Simulation summary

crystal; system; functional; remark; areal number density of N-Si interface bonds (electrode to oxide) [per nm²]; mean interfacial bond length d(N-Si), electrode to oxide [Å]; areal number density of Ti-O interface bonds (electrode to oxide) [per nm²]; mean interfacial bond length d(Ti-O), electrode to oxide [Å]
a stack of amorphous SiO2 between TiN(001) electrodes with 1.7 more O per nm²; interface 1; DFT-r2SCAN; one small model of the interface; 0.9; 1.71; 8.6; 2.16